hafnium niobium selenide (HfNbSe4) (space group No. 10) by r²SCAN+rVV10 → mean ε2 over 800–2500 nm (interband only, no Drude term) 7.3
Ta2ZnAl3 (space group P63/mmc) by r²SCAN → mean ε2 over 800–2500 nm (interband only, no Drude term) 32